Lu3GaZr2F20 (P1); DFT (r2SCAN); formation energy per atom -4.0 eV atom⁻¹
PbCa3Se4 (#139); r2SCAN+rVV10; total magnetic moment per atom 0.0 μB/atom